Simulation summary

DFT (r2SCAN) run on vacancy on the Ge site near the interface of SiO2 and relaxed Si0.25Ge0.75 (001), 2.1 Å deep in Si0.25Ge0.75 from interface 2, site coordinated by 2 Ge and 2 Si (remark: one site in one model; one charge is only metastable; not converged with the cell's size; the same calculation in HSE06 missed its lab check) finished: trap energy E_T − E_V for the +1/0 transition, with respect to the Si0.25Ge0.75 valence band = -0.41 eV